Calculated properties

Y adatom on a free-standing 1T-PtS2 monolayer containing a single top-layer S vacancy, adsorption site on approach from below; r2SCAN+rVV10 (remark: this method missed its lab check); height above the sheet's mid-plane: -2.50 Å
CH4* on Al-terminated θ-CuAl2(001) precovered by CH3* at 8.2 nm⁻², slab area 1.46 × 10⁻¹⁴ cm² per cell; rev-vdW-DF2; net Bader charge on the adsorbate: -0.01 e; work function change on adsorption: -0.01 eV; highest harmonic wavenumber of the adsorbate: 3059 cm-1
polar orthorhombic (Pca21) HfO2 with Ca on 3.12% of the cation sites and compensating vacancies on 1.56% of the O sites, (111) film at 0% biaxial strain, one quasi-random Hf31CaO63 cell; DFT (LDA) (remark: not checked against measurements); lattice constant a: 5.185 Å; lattice constant b: 4.984 Å; lattice constant c: 5.016 Å
Ti2N (titanium nitride) [P42/mnm, No. 136], substitutional Au impurity at the Ti site; PBEsol on r2SCAN geometries (remark: not checked against measurements); solution energy (against bulk Au and bulk Ti): 4.04 eV
[Si(C4H4O5)(OH)3]⁻ in aqueous solution, trigonal bipyramidal, singlet, ligand bound by 1 alcohol O and 1 carboxyl O, protonated at carboxyl O; ligand, in any protonation state: L-malate; ωB97M-V/SMD//B3LYP-D4 with no outer waters; intrinsic atomic orbital charge on Si: 1.87 e; intrinsic atomic orbital charge on the L-malate ligand: -1.24 e; mean intrinsic atomic orbital charge per hydroxide ligand: -0.54 e; intrinsic atomic orbital charge on the most positive H: 0.429 e
hydroxylated (-111) surface of monoclinic HfO2 with 2.3 terminal OH/nm², 2.3 bridging OH/nm² and 2.3 H2O/nm², band of the bend of OH bonded to two Hf (the higher in wavenumber of 2 such; 3 modes per cell), computational cell 1.3 nm² in area; r2SCAN+rVV10 (remark: such values missed their lab check in r2SCAN+rVV10); harmonic wavenumber (intensity-weighted mean): 925 cm-1; harmonic wavenumber with D in place of H: 675 cm-1
AlN (aluminum nitride), N monovacancy paired with an interstitial H atom, charge 0, Cs symmetry, atom: the defect's H, with 2 Al as neighbours; DFT (r2SCAN); on-site force constant (stiffest axis, with all other atoms held): 17.8 eV/Å²; on-site force constant (middle axis, with all other atoms held): 4.40 eV/Å²; on-site force constant (softest axis, with all other atoms held): 3.74 eV/Å²; harmonic zero-point energy with H less that with D: 77 meV
the gas-phase reaction Al(CH2CHCH2)(C2H5)2 → AlH(CH2CHCH2)(C2H5) + C2H4; transition-state theory on PBE0-D3(BJ) with Lindemann falloff (remark: the same calculation in ωB97M-V missed its lab check on main-group rates; a bond opens before this saddle, over an unknown barrier); log10 of an upper bound on the rate constant in s⁻¹ (300 °C, in 100 Pa of N2): 0.5
HfSiO4 [I41/amd], F on O's site, charge 0, spin 1/2, about Cs symmetry, nucleus: O with 1 Si at 1.65 Å and 2 Hf at 2.15 to 2.18 Å, 2.65 Å from the atom with the most spin; r2SCAN on HSE06 geometries (remark: this charge is never the stable one; the sign means little, as η is near 1); quadrupole coupling eQVzz/h of ¹⁷O: -2.56 MHz
beryllium- and tantalum-doped TiO2 anatase (1 Be and 2 Ta in place of titanium in 16 formula units), stress-free P1 structure, lowest-energy arrangement identified; r2SCAN+rVV10 (remark: not checked against measurements); share of O in the valence band edge: 0.97; share of Ti in the conduction band edge: 0.92; share of Ta in the conduction band edge: 0.05
pair of neutral Sn and Au atoms in vacuum, energetically most favorable electronic state identified; scalar-relativistic r2SCAN; energy of the next electron configuration found above the lowest (1.6 Å apart): 0.85 eV
amorphous SiO2 with 4.1 OH/nm², reaction O-SiH(NMe2)2* → O-SiH(NMeCH2)* + HNMe2 (hydrogen transfer between ligands; following O-H* + SiH(NMe2)3 → O-SiH(NMe2)2* + HNMe2; the grafted Si is bonded to one O of the surface), slab model with a 1.45 nm² lateral cell; HSE06-D3(BJ)//r2SCAN+rVV10 (remark: not checked against measurements; one patch of a glass that a learned potential made); reaction energy (to the separated products, at the best site found): 2.68 eV
glassy InGaZnO4, Zn atom (bonded to 4 O; 3.30 Å from the defect) at an O vacancy holding one H (charge -1; as H on metal; the missing O was bonded to 1 In and 2 Zn; nearest metals Zn at 1.9 Å, In at 2.2 Å, Zn at 2.4 Å, Ga at 3.0 Å and Zn at 3.5 Å); HSE06 on r2SCAN geometries (remark: such values missed their lab check; a learned potential made the glass; metals trap two of the electrons, and in HSE06 such forms are almost never as stable as charge +1); quadrupole coupling C_Q of ⁶⁷Zn: -15.6 MHz
silicon dangling bond with three silicon neighbors after chlorine addition, close to the interface of HfO2 with Si(001), bottom interface Si(001)/HfO2, no. 2, 0.7 Å on the Si side; DFT (r2SCAN) (remark: one site in one model; shallow levels aren't counted; a lower structure may be missing; the passivant also bonds to other atoms); stable charge across the gap of Si: 0.00 e
Zr [P63/mmc], In on Zr's site at the I2 stacking fault on (0001); PBEsol on r2SCAN geometries (remark: not checked against measurements); segregation energy (on the site nearest the fault plane, negative if bound): -0.168 eV
gaseous Co(EtCp)2; r2SCAN-D4//PBE0-D3(BJ) (remark: a ground state's spin is unsure); energy of the quartet relative to the doublet: 62.9 kJ/mol
Mo3Si growth on the Si-terminated Mo3Si(110) surface by thermal ALD with sequential pulses of Mo(N(CH3)2)4 and then SiH2Cl2, doses: 10 Pa for 2 s then 100 Pa for 10 s, with 5 s purges; a mean-field microkinetic model on r2SCAN+rVV10//rev-vdW-DF2 (worse than guessing on published processes) (remark: this model missed its lab check; growth from the precursor alone may be false; the model has no sink for the precursor's carbon, so any that stays limits growth; some by-products' volatility is assumed; saturation is unsure, as dense layers rebuild the surface; no growth of Mo3Si, with solid C favoured; that may be false, as this functional puts deposition too far uphill; not yet steady); net Mo growth per cycle (100 °C): 0.061 atoms/nm²; net Si growth per cycle (100 °C): 0.12 atoms/nm²
rutile TiO2/ZrO2 (100) superlattice, 2 and 1 cation planes in turn, stress-free, space group Pnn2, the ideal rutile cell's axes; DFT (LDA) (remark: the same calculation in r2SCAN+rVV10 missed its lab check; the rutile cell can't hold a distortion that may lower it; the cell is polar, so this may be a frozen ferroelectric's response; undoped rutile TiO2 comes out much too soft); soft-mode frequency along a: 179 cm-1; soft-mode frequency along b: 139 cm-1; soft-mode frequency along c: 116 cm-1; soft-mode share of the ionic permittivity along a: 0.55; soft-mode share of the ionic permittivity along b: 0.15; soft-mode share of the ionic permittivity along c: 0.27
gas-phase reaction Fe(acnac)2 → Fe(acnac) + acnac, acnac: 4-methylamino-3-penten-2-onato; a collision-limit estimate on r2SCAN-D4//PBE0-D3(BJ) (remark: not checked against measurements; a ground state's spin is unsure); log10 of an upper bound on the high-pressure rate constant in s⁻¹ (200 °C): -30.4; log10 of an upper bound on the high-pressure rate constant in s⁻¹ (300 °C): -21.5; log10 of an upper bound on the high-pressure rate constant in s⁻¹ (400 °C): -15.3
Si₂N dangling-bond center near the Si(001)–Si3N4 interface after H addition, within non-crystalline Si3N4, 0.6 Å from interface no. 2; DFT (r2SCAN) (remark: one site in one model; a lower structure may be missing; not checked against measurements); binding energy (positive if bound) relative to interstitial H 4.3 Å into the amorphous Si3N4 (Fermi level at the VBM of Si): 1.12 eV; binding energy (positive if bound) relative to interstitial H 4.3 Å into the amorphous Si3N4 (Fermi level at mid-gap of Si): 1.12 eV; binding energy (positive if bound) relative to interstitial H 4.3 Å into the amorphous Si3N4 (Fermi level at the CBM of Si): 1.00 eV
surface reaction BBB_ads → B2_ads + B_ads on NiSi(111), Ni/Si termination; harmonic transition-state theory on rev-vdW-DF2 (remark: this method missed its lab check on barriers; the saddle has no imaginary mode on a rigid slab; the barrier may be too low, as DFT didn't follow the whole path); log10 of the backward rate constant in s⁻¹ (300 °C, per site at unit coverages): 3.3
β-Si3N4(0001) with 6.0 NH2 and 6.0 NH per nm², surface N atom (bonded to H and Si, and to Si of the adsorbate; donating an H bond to N; level with the adsorbate-free surface's top heavy atom) beside the adsorbed product of the step N-H* + SiMe2(NMe2)2 → N-SiMe2(NMe2)* + HNMe2, coverage 0.67 per nm²; r2SCAN on r2SCAN+rVV10 geometries (remark: the product may have lower forms); Bader charge of N (ground state): -2.02 e; Bader charge of N (with the core hole, counting its charge): -1.59 e
pair of neutral As and Ba atoms in vacuum, lowest electronic state located, positive if the negative end points away from Ba; scalar-relativistic r2SCAN; dipole moment (2.2 Å apart): 6.80 D; dipole moment (2.4 Å apart): 8.50 D
transition structure for formation of Pt(CH2CHCH2)(C2H5) and Zn(CH2CHCH2)(C2H5) via gas-phase ligand exchange of Pt(CH2CHCH2)2 with Zn(C2H5)2, singlet pathway; ωB97X-D3(BJ); magnitude of the imaginary frequency: 92 cm-1; Pt-Zn distance (additional bond between the two reactants): 2.47 Å; Pt-Zn Mayer bond order (additional bond between the two reactants): 0.18; C-Zn distance (additional bond between the two reactants): 2.84 Å; C-Zn Mayer bond order (additional bond between the two reactants): 0.13; total Hirshfeld charge on the first reactant's atoms: 0.07 e